Crystal  Space group  Case  Method  Shortest distance from Ga to the nearest Ga [Å]  Shortest distance from Ga to the nearest Mo [Å]  Shortest distance from Mo to the nearest Mo [Å]
Mo  Im-3m, cubic  random substitution of molybdenum by gallium, 12.0 per 100 lattice sites  PBEsol  2.70  2.65  2.59